First-principles data

Rb₂AgBr₇ (No. 139) by MS-PBEl (remark: doubtful: it includes the strain energy of another functional's geometry) => enthalpy of formation -0.83 eV per atom
LiCd₃Ta₂Pd₁₈ (No. 107) by r²SCAN => enthalpy of formation -0.39 eV per atom